compound, case, method, remark, result
"ligand dissociation step Al(L)I* → AlI* + L* (L = N,N'-dimethylacetamidinate) on the Al/Ir-terminated IrAl(110) slab", "Me-amd: N,N'-dimethylacetamidinate", harmonic transition-state theory on rev-vdW-DF2, this method missed its lab check on barriers; DFT didn't follow the whole path, "log10 of the forward rate constant in s⁻¹ (200 °C) 5.1; log10 of the forward rate constant in s⁻¹ (300 °C) 6.2; log10 of the forward rate constant in s⁻¹ (400 °C) 6.9; log10 of the backward rate constant in s⁻¹ (300 °C, per site at unit coverages) 11.7"
CH₃CH(CH₃)NC(CH₃)(O)NC(CH₃)CH₃(a) → CH₃CH(CH₃)NC(CH₃)O(a) + CH₃C(CH₃)N(a) on the cobalt (0001) surface, -, harmonic transition-state theory on RPBE//rev-vdW-DF2, -, "log10 of the forward rate constant in s⁻¹ (200 °C) 4.8; log10 of the forward rate constant in s⁻¹ (300 °C) 6.0; log10 of the forward rate constant in s⁻¹ (400 °C) 6.9; log10 of the backward rate constant in s⁻¹ (300 °C, per site at unit coverages) -12.2"
"Ru–C₂H₄ bond cleavage in adsorbed Ru(C₂H₄), giving Ru* + C₂H₄*, on Ru(101̄1)", -, harmonic transition-state theory on RPBE//rev-vdW-DF2, DFT didn't follow the whole path, "log10 of the forward rate constant in s⁻¹ (200 °C) 5.1; log10 of the forward rate constant in s⁻¹ (300 °C) 6.3; log10 of the forward rate constant in s⁻¹ (400 °C) 7.1; log10 of the backward rate constant in s⁻¹ (300 °C, per site at unit coverages) 8.8"
the reaction NH3* → NH2* + H* on Si-terminated NiSi2(111), -, harmonic transition-state theory on optB88-vdW//rev-vdW-DF2, the same calculation in rev-vdW-DF2 missed its lab check on barriers, "log10 of the forward rate constant in s⁻¹ (200 °C) 5.0; log10 of the forward rate constant in s⁻¹ (300 °C) 6.2; log10 of the forward rate constant in s⁻¹ (400 °C) 7.1; log10 of the backward rate constant in s⁻¹ (300 °C, per site at unit coverages) 1.7; log10 of the reaction probability per collision from the gas (300 °C) -3.3"
CH₃CCHC(CH₂)O* dissociation to CH₃CCHCCH₂* + O* on the CoSi(100) surface exposing both Co and Si, -, harmonic transition-state theory on RPBE//rev-vdW-DF2, -, "log10 of the forward rate constant in s⁻¹ (200 °C) 0.6; log10 of the forward rate constant in s⁻¹ (300 °C) 2.7; log10 of the forward rate constant in s⁻¹ (400 °C) 4.2; log10 of the backward rate constant in s⁻¹ (300 °C, per site at unit coverages) -0.5"
IrCl(CO)₂(a) → IrCl(CO)(a) + CO(a) on the iridium (111) surface, -, harmonic transition-state theory on RPBE//rev-vdW-DF2, -, "log10 of the forward rate constant in s⁻¹ (200 °C) 8.9; log10 of the forward rate constant in s⁻¹ (300 °C) 9.6; log10 of the forward rate constant in s⁻¹ (400 °C) 10.2; log10 of the backward rate constant in s⁻¹ (300 °C, per site at unit coverages) 6.5"
CH₃N(C)CHCH₂* dissociation to CH₃N(C)CHCH* + H* on the CoAl(110) surface exposing both Al and Co, -, harmonic transition-state theory on optB88-vdW//rev-vdW-DF2, the same calculation in rev-vdW-DF2 missed its lab check on barriers; the program warned about an electronic state, "log10 of the forward rate constant in s⁻¹ (200 °C) 6.1; log10 of the forward rate constant in s⁻¹ (300 °C) 7.2; log10 of the forward rate constant in s⁻¹ (400 °C) 8.0; log10 of the backward rate constant in s⁻¹ (300 °C, per site at unit coverages) 0.0"
the reaction CH2C(O)CHCCHCH* → CH2C(O)CHCCHC* + H* on Rh(111), -, harmonic transition-state theory on RPBE//rev-vdW-DF2, -, "log10 of the forward rate constant in s⁻¹ (200 °C) 7.9; log10 of the forward rate constant in s⁻¹ (300 °C) 8.8; log10 of the forward rate constant in s⁻¹ (400 °C) 9.5; log10 of the backward rate constant in s⁻¹ (300 °C, per site at unit coverages) 8.7"
CH₃C(CH₂)N* + O* → CH₃C(CH)N* + OH* step on the (111) surface of Mo, -, harmonic transition-state theory on r2SCAN+rVV10//rev-vdW-DF2, the same calculation in rev-vdW-DF2 missed its lab check on barriers, "log10 of the forward rate constant in s⁻¹ (200 °C, per site at unit coverages) 4.1; log10 of the forward rate constant in s⁻¹ (300 °C, per site at unit coverages) 5.6; log10 of the forward rate constant in s⁻¹ (400 °C, per site at unit coverages) 6.7; log10 of the backward rate constant in s⁻¹ (300 °C, per site at unit coverages) 4.7"
the reaction CH3NH2* → CH3* + NH2* on Al/Ni-terminated NiAl(110), -, harmonic transition-state theory on optB88-vdW//rev-vdW-DF2, the same calculation in rev-vdW-DF2 missed its lab check on barriers, "log10 of the forward rate constant in s⁻¹ (200 °C) -6.5; log10 of the forward rate constant in s⁻¹ (300 °C) -2.8; log10 of the forward rate constant in s⁻¹ (400 °C) -0.2; log10 of the backward rate constant in s⁻¹ (300 °C, per site at unit coverages) -0.3; log10 of the reaction probability per collision from the gas (300 °C) -10.3"
reaction Ni(EtCp)* → Ni* + (EtCp)* on Ni/Si-terminated NiSi(111), -, harmonic transition-state theory on r2SCAN+rVV10//rev-vdW-DF2, the same calculation in rev-vdW-DF2 missed its lab check on barriers; the saddle has no imaginary mode on a rigid slab; DFT didn't follow the whole path, "log10 of the forward rate constant in s⁻¹ (200 °C) 2.5; log10 of the forward rate constant in s⁻¹ (300 °C) 4.3; log10 of the forward rate constant in s⁻¹ (400 °C) 5.5; log10 of the backward rate constant in s⁻¹ (300 °C, per site at unit coverages) 2.0"
decomposition of adsorbed SiF₄ to adsorbed SiF₃ and adsorbed F on the silicon-terminated (101̄1) face of hexagonal MoSi₂, -, harmonic transition-state theory on RPBE//rev-vdW-DF2, -, "log10 of the forward rate constant in s⁻¹ (200 °C) -0.3; log10 of the forward rate constant in s⁻¹ (300 °C) 1.9; log10 of the forward rate constant in s⁻¹ (400 °C) 3.3; log10 of the backward rate constant in s⁻¹ (300 °C, per site at unit coverages) 3.3; log10 of the reaction probability per collision from the gas (300 °C) -14.0"